ωB97X-D3(BJ) predicts that gaseous SiMe2(NEtMe)⁻ (singlet, anion of: (ethylmethylamido)dimethylsilicon) has a Si partial atomic charge (Hirshfeld) of -0.10 e, a Hirshfeld charge q(CH3) of each methyl ligand of -0.27 e and a q_Hirshfeld(NEtMe) of -0.37 e.